Relaxed structures from a DFT study of interstitial H in amorphous In-Sc oxide (In:Sc = 5:1)

They can include metastable forms and reference structures, such as a clean host or a free molecule. Learned potentials proposed many of the starting structures, and made any amorphous part.

A periodic cell (HIn50O90Sc10, charge -1), relaxed in HSE06:
151
Lattice="12.5252 0 0 0 12.5252 0 0 0 12.5252" pbc="T T T"
In 1.304 9.643 0.032
Sc 4.276 2.8 0.185
O 0.766 7.586 0.192
O 8.466 11.392 0.235
In 3.644 11.813 0.159
In 0.774 1.034 0.286
O 8.52 1.726 0.334
O 3.441 9.633 0.294
O 11.567 9.851 0.311
O 5.663 12.119 0.537
O 11.153 0.101 0.558
In 2.312 5.812 0.56
In 7.319 9.701 0.617
O 2.851 1.389 0.694
O 9.284 4.869 0.824
In 7.536 3.645 0.892
O 11.897 2.807 1.071
O 3.547 4.256 1.27
O 6.481 5.722 1.312
O 5.808 2.618 1.402
In 11.393 4.871 1.4
In 4.484 8.528 1.667
In 8.458 6.536 1.83
O 10.871 6.985 1.78
O 8.56 8.589 1.827
O 3.456 6.847 1.949
In 9.065 0.28 1.951
O 0.78 5.582 2.071
Sc 11.907 10.938 2.133
O 1.188 9.693 2.169
O 5.997 9.857 2.262
O 3.424 11.662 2.301
O 0.609 0.223 2.365
Sc 0.168 7.718 2.426
In 5.492 11.966 2.66
In 4.651 5.266 2.752
O 10.015 11.16 2.78
In 2.572 1.07 3.027
O 7.839 3.427 2.971
O 7.317 0.377 3.072
O 10.068 1.62 3.157
In 12.068 1.924 3.207
O 11.582 9.23 3.241
O 1.405 2.766 3.435
Sc 9.569 9.313 3.413
Sc 6.259 2.311 3.5
O 4.539 1.236 3.636
O 11.078 4.389 3.66
In 2.483 10.411 3.721
O 3.879 8.897 3.774
O 8.697 6.242 3.863
O 5.684 7.023 3.859
In 1.219 4.819 4.008
In 9.367 3.29 4.27
O 5.555 4.071 4.326
O 0.083 6.963 4.324
O 3.193 5.286 4.421
In 5.919 9.238 4.376
O 7.938 9.661 4.626
In 10.639 6.265 4.697
O 5.629 11.355 4.756
O 2.62 12.269 4.896
In 6.906 5.753 4.974
In 3.837 7.184 5.157
O 10.207 8.343 5.237
In 7.668 11.975 5.172
O 11.94 1.325 5.27
In 12.263 8.942 5.412
O 6.443 1.403 5.496
O 1.681 9.69 5.482
O 11.894 11.034 5.616
Sc 4.524 0.477 5.696
In 10.36 12.445 5.743
O 8.023 4.221 5.877
O 9.346 2.068 6.013
O 0.686 4.387 5.978
In 4.38 3.978 6.26
O 5.319 8.705 6.331
In 1.185 11.74 6.334
O 3.438 2.104 6.367
O 5.146 5.909 6.423
O 2.281 7.117 6.478
In 8.539 8.848 6.494
O 10.586 5.846 6.737
O 7.632 6.954 6.71
H 9.952 2.268 6.764
In 12.5 2.625 6.758
Sc 7.318 2.456 6.946
O 7.631 10.693 7.175
In 8.738 5.372 7.531
In 1.46 5.461 7.594
O 12.464 8.531 7.594
O 4.91 12.071 7.575
O 0.89 0.844 7.689
O 5.625 3.052 7.833
In 2.229 8.693 7.81
In 5.689 10.159 7.869
In 5.771 7.211 7.953
O 1.862 10.705 8.047
O 10.527 11.824 7.952
O 10.906 2.272 8.09
O 3.224 4.369 8.115
O 9.807 8.683 8.109
O 7.972 1.109 8.281
In 2.603 2.257 8.296
Sc 11.104 7.05 8.295
O 0.858 3.383 8.614
O 8.025 3.822 8.676
O 4.281 8.803 8.775
In 11.392 9.991 8.778
In 8.544 11.697 8.825
O 7.003 8.622 8.964
O 12.395 5.775 9.062
O 2.276 6.901 9.074
In 11.831 0.691 9.174
In 9.264 2.326 9.335
O 9.366 6.335 9.338
In 5.071 0.25 9.552
O 5.633 5.914 9.607
O 3.057 0.899 9.723
In 6.147 3.712 9.783
Sc 8.73 8.313 9.844
In 2.017 11.447 9.947
In 3.486 5.431 9.982
O 12.281 11.385 10.095
O 6.849 11.698 10.08
O 11.497 8.194 10.239
O 9.488 10.233 10.175
In 12.425 4.061 10.395
O 9.901 0.639 10.499
In 0.83 7.17 10.538
O 1.861 9.191 10.556
O 4.048 11.141 10.636
O 10.236 3.538 10.741
O 5.944 1.755 10.81
In 4.052 8.925 10.879
O 12.49 1.895 11.007
O 4.488 3.994 11.098
O 1.61 5.142 11.201
Sc 9.348 5.383 11.208
O 7.364 4.629 11.426
O 3.857 6.841 11.6
In 10.477 11.281 11.641
O 8.948 7.419 11.745
In 7.166 0.354 11.822
O 11.375 5.621 11.818
In 5.91 6.242 11.826
O 1.591 11.726 12.081
In 10.537 1.982 12.172
In 10.972 7.799 12.321
O 5.945 8.412 12.253

A periodic cell (In50O90Sc10), relaxed in r2SCAN:
150
Lattice="12.5252 0 0 0 12.5252 0 0 0 12.5252" pbc="T T T"
In 1.312 9.651 0.089
Sc 4.296 2.787 0.222
O 0.781 7.589 0.189
O 8.441 11.377 0.182
In 3.642 11.829 0.178
In 0.766 1.036 0.342
O 8.443 1.697 0.305
O 3.462 9.631 0.308
O 11.581 9.85 0.365
O 11.158 0.093 0.608
In 2.331 5.86 0.595
In 7.341 9.661 0.605
O 5.666 12.14 0.563
O 2.859 1.39 0.709
O 9.298 4.859 0.853
O 11.973 2.871 1.048
In 7.572 3.608 0.975
O 3.499 4.238 1.285
O 6.476 5.671 1.362
O 5.786 2.682 1.505
In 11.403 4.909 1.456
In 4.53 8.515 1.674
O 10.867 7.025 1.834
In 8.988 0.203 1.915
In 8.453 6.515 1.865
O 8.517 8.564 1.889
O 3.524 6.825 2.039
O 0.809 5.65 2.1
O 1.179 9.668 2.223
Sc 11.875 10.993 2.222
O 6.026 9.861 2.278
O 3.405 11.641 2.305
O 0.585 0.27 2.44
Sc 0.169 7.742 2.506
In 4.715 5.166 2.73
In 5.471 11.963 2.68
O 9.952 11.106 2.756
O 10.12 1.608 2.881
In 2.56 1.075 3.034
O 7.9 3.376 3.074
O 7.317 0.345 3.167
In 12.065 2.091 3.165
O 11.574 9.265 3.355
O 1.429 2.786 3.483
Sc 9.548 9.284 3.463
O 4.527 1.241 3.615
Sc 6.267 2.293 3.577
O 11.137 4.389 3.603
In 2.496 10.393 3.739
O 8.696 6.257 3.909
O 5.797 7.028 3.92
O 3.931 8.902 3.852
In 1.208 4.83 4.024
In 9.424 2.902 4.379
O 5.614 4.078 4.4
O 3.224 5.19 4.427
O 0.077 6.967 4.397
In 6 9.244 4.389
In 10.638 6.194 4.698
O 8.022 9.903 4.676
O 5.531 11.333 4.769
O 2.596 12.27 4.875
In 6.996 5.627 5.016
In 3.902 7.082 5.015
O 11.345 2.228 5.28
O 10.146 8.251 5.336
In 7.511 12.02 5.252
In 12.144 9.043 5.455
O 1.583 9.742 5.494
O 11.819 11.313 5.5
O 6.259 1.428 5.557
Sc 4.437 0.47 5.714
O 8.859 1.027 5.678
O 8.248 3.949 5.933
O 0.858 4.478 6.065
In 10.757 0.421 6.283
O 3.364 2.111 6.328
In 4.347 3.958 6.314
In 1.202 11.718 6.325
O 2.458 7.29 6.43
O 5.129 5.915 6.457
O 5.952 8.823 6.455
In 8.389 8.851 6.573
O 7.729 6.777 6.741
O 10.746 5.473 6.778
In 11.823 3.468 6.934
Sc 7.309 2.324 6.997
O 7.782 10.89 7.168
O 0.577 0.85 7.432
In 1.602 5.721 7.518
In 8.8 5.248 7.591
O 12.503 8.532 7.588
O 4.881 12.068 7.563
O 5.612 3.055 7.841
In 2.32 8.809 7.81
O 10.579 2.093 7.94
In 5.829 7.232 7.959
In 2.209 2.237 8.06
O 9.849 8.665 8.086
In 5.885 10.286 8.084
O 1.807 10.76 8.084
O 10.569 11.82 8.067
O 3.035 4.301 8.184
Sc 11.15 7.037 8.288
O 7.809 1.106 8.491
O 0.413 3.131 8.744
O 7.978 3.801 8.745
O 4.377 8.882 8.765
In 11.439 10 8.826
In 8.604 11.739 8.933
O 12.518 5.797 9.013
O 7.141 8.632 8.958
O 2.386 7.004 9.066
In 11.909 0.884 9.227
O 9.469 6.288 9.344
In 4.907 0.353 9.489
In 9.184 2.308 9.458
O 2.84 0.941 9.552
O 5.611 5.924 9.598
In 6.123 3.708 9.803
Sc 8.841 8.295 9.869
In 3.476 5.412 9.994
In 1.952 11.493 10.004
O 6.717 11.591 9.981
O 12.278 11.47 10.132
O 11.507 8.178 10.219
O 9.531 10.22 10.21
In 12.422 4.114 10.537
In 0.893 7.22 10.528
O 9.859 0.616 10.554
O 1.858 9.23 10.565
O 3.998 11.225 10.642
O 10.235 3.528 10.789
O 5.791 1.735 10.855
In 4.057 8.946 10.882
O 12.456 1.888 11.1
O 4.585 4.126 11.229
O 1.638 5.169 11.206
Sc 9.333 5.37 11.248
O 7.382 4.604 11.459
O 3.81 6.865 11.625
In 7.103 0.296 11.741
In 10.542 11.293 11.658
O 11.393 5.622 11.845
O 8.986 7.414 11.779
In 5.851 6.153 11.857
O 1.568 11.724 12.155
In 10.509 1.984 12.277
O 5.938 8.366 12.274
In 11.013 7.804 12.354
